Within r2SCAN, an excess electron self-trapped as a small polaron in wolframite-type ScTaO4 is found to have a trapping energy of 0.41 eV, a level below conduction band of 1.19 eV, a distortion energy of 0.78 eV and a hopping barrier of 0.12 eV. A small hole polaron in ordered GaSb0.25As0.75 (space group P-43m, cubic) was studied in r2SCAN+rVV10 (remark: no self-trapped carrier was found), where its trapping energy equals 0.00 eV. A small hole polaron in Ba1 O3 Zr1 (space group I4/mcm, tetragonal) was studied in r2SCAN, where its trapping energy equals 0.36 eV, its level above valence band equals 1.34 eV and its distortion energy equals 0.98 eV. Within r2SCAN, a small hole polaron in cubic double perovskite Ba2MgWO6 is found to have a trapping energy of 0.46 eV, a level above valence band of 1.60 eV, a distortion energy of 1.14 eV and a hopping barrier of 0.15 eV. A small hole polaron in inverse spinel MgGa2O4 (space group Imma, orthorhombic) was studied in r2SCAN, where its trapping energy equals 0.63 eV, its level above valence band equals 1.82 eV, its distortion energy equals 1.19 eV and its hopping barrier equals 0.04 eV. Within r2SCAN, a small hole polaron in ordered Ge0.75Si0.25O2 (space group P3_221, trigonal) is found to have a trapping energy of 0.81 eV, a level above valence band of 2.07 eV, a distortion energy of 1.26 eV and a hopping barrier of 0.38 eV. A small hole polaron in N2 Se1 Zr2 (space group P6_3/mmc, hexagonal) was studied in r2SCAN (remark: no self-trapped carrier was found), where its trapping energy equals 0.00 eV. Within r2SCAN, a self-trapped hole in RuAsSe (space group P21) (remark: no self-trapped carrier was found) is found to have a trapping energy of 0.00 eV. A self-trapped hole in CuAlTeSe (space group Cc) was studied in r2SCAN (remark: no self-trapped carrier was found), where its trapping energy equals 0.00 eV. Within r2SCAN+rVV10, a self-trapped electron in Sr2MgBiSb (space group Cmc21) (remark: no self-trapped carrier was found) is found to have a trapping energy of 0.00 eV. Within r2SCAN, a small hole polaron in ordered Sr0.5Ca0.5F2 (space group R-3m, rhombohedral) is found to have a trapping energy of 2.08 eV, a level above valence band of 4.95 eV, a distortion energy of 2.87 eV and a hopping barrier of 0.39 eV. Within r2SCAN, a small hole polaron in Cs2 N12 Pd1 (space group P2_1/c, monoclinic) is found to have a trapping energy of 0.52 eV, a level above valence band of 1.16 eV and a distortion energy of 0.64 eV.